DFT results

r2SCAN+rVV10 run on stibnite Sb2S3 (Pnma), Zr on Sb's site, on the 4c site with 5 S neighbours at a mean 2.70 Å finished: shortest Zr–S separation, defect charge +1 = 2.60 Å, Zr displacement from the ideal lattice site, charge state +1 = 0.34 Å, shortest Zr–S separation, defect charge -1 = 2.62 Å, Zr displacement from the ideal lattice site, charge state -1 = 0.32 Å